{"compound": "MoAsP", "space_group": "Pmn21", "method": "SCAN", "remark": "doubtful: it includes the strain energy of another functional's geometry", "mixing energy relative to MoAs2 and MoP2 in the P-6m2 structure [meV atom⁻¹]": 11.20}